DFT results

With r²SCAN, we obtain for a (0001)-oriented Al$_{4}$SiC$_{4}$ surface (space group P6$_{3}$mc) a specific surface energy of 1.14 J/m².
Calculations on the (11-21) surface of HfOsGe (space group P-62m) with r²SCAN yield a specific surface energy of 1.81 J/m².
Calculations on a (100)-oriented AcSb surface (space group Fm$\bar{3}$m) with r²SCAN+rVV10 yield a specific surface energy of 0.64 J/m².
With r²SCAN, we obtain for a (100)-oriented GaTiTaO$_{6}$ surface (space group P4$_{2}$nm) a specific surface energy of 1.12 J/m².
With r²SCAN+rVV10, we obtain for the (100) surface of LiBi2Cl7 (space group P-1) a specific surface energy of 0.13 J/m².
With r²SCAN, we obtain for the (102) surface of Mn5Ge (space group P-1) a specific surface energy of 1.33 J/m².
Calculations on a (10$\bar{1}$4)-oriented Ba$_{2}$LuBiO$_{6}$ surface (space group R$\bar{3}$) with r²SCAN yield a specific surface energy of 1.21 J/m².
Calculations on a (20$\bar{1}$)-oriented InSnF$_{3}$ surface (space group Cm) with r²SCAN+rVV10 (remark: perhaps lowered by a distortion) yield a specific surface energy of 0.38 J/m².
Calculations on a (331)-oriented PdCdSb surface (space group F$\bar{4}$3m) with r²SCAN yield a specific surface energy of 0.79 J/m².
With r²SCAN, we obtain for a (011)-oriented K$_{2}$Mn$_{2}$Si$_{3}$O$_{9}$ surface (space group Pc) a specific surface energy of 0.91 J/m².
With r²SCAN+rVV10, we obtain for a (10$\bar{1}$4)-oriented CaSnSe$_{2}$ surface (space group R$\bar{3}$m) a specific surface energy of 0.41 J/m².
Calculations on the (311) surface of rock-salt GaN (space group Fm-3m) with r²SCAN yield a specific surface energy of 1.36 J/m².
With r²SCAN, we obtain for a (0001)-oriented MgHfO$_{3}$ surface (space group R3c) (remark: may be polar) a specific surface energy of 1.93 J/m².
With r²SCAN+rVV10, we obtain for the (10-11) surface of Ca(OH)Cl (space group P63mc) (remark: perhaps lowered by a distortion) a specific surface energy of 0.70 J/m².
With GGA-PBEsol, we obtain for a (110)-oriented Ti$_{4}$Cr$_{2}$Ge$_{5}$ surface (space group Ibam) (non-spin-polarized) a specific surface energy of 1.70 J/m².
Calculations on a (11$\bar{2}$2)-oriented Cs$_{3}$NbCl$_{8}$ surface (space group P6$_{3}$mc) with r²SCAN+rVV10 (remark: perhaps lowered by a distortion) yield a specific surface energy of 0.25 J/m².
With r²SCAN+rVV10, we obtain for a (20$\bar{1}$)-oriented NaAgCdS$_{2}$ surface (space group P2/m) a specific surface energy of 0.46 J/m².
With r²SCAN, we obtain for a (01$\bar{1}$8)-oriented Fe$_{6}$Ga surface (space group R$\bar{3}$m) a specific surface energy of 2.36 J/m².
With r²SCAN+rVV10, we obtain for a (10$\bar{2}$)-oriented Bi$_{3}$SbS$_{6}$ surface (space group P2$_{1}$/m) a specific surface energy of 0.30 J/m².
With GGA-PBEsol, we obtain for a (100)-oriented τ4-FeAl$_{3}$Si$_{2}$ surface (space group Pbcn) (non-spin-polarized) a specific surface energy of 1.53 J/m².
Calculations on a (110)-oriented FeRh$_{6}$B$_{3}$ surface (space group Cmc2$_{1}$) with r²SCAN yield a specific surface energy of 2.12 J/m².
Calculations on a (211)-oriented CuCrRhSe$_{4}$ surface (space group Imma) with r²SCAN yield a specific surface energy of 0.77 J/m².
Calculations on a (011)-oriented SrB$_{4}$S$_{7}$ surface (space group Pmn2$_{1}$) with r²SCAN (remark: may be polar) yield a specific surface energy of 0.54 J/m².
Calculations on the (001) surface of CeCr2Si2C (space group P4/mmm) with r²SCAN yield a specific surface energy of 1.63 J/m².